Calculated properties

Within SG4, VW2GeSi5 (space group Fmm2, orthorhombic) (remark: doubtful: it includes the strain energy of another functional's geometry) is found to have an enthalpy of formation of -0.50 eV per atom.
SiGeC4N8 (space group P-43m) was studied in DFT (r2SCAN) (remark: doubtful: the cell and its end members may not have kept one structure), where its mixing enthalpy with respect to Pn-3m SiC2N4 and Pn-3m GeC2N4 equals -0.177 meV per atom.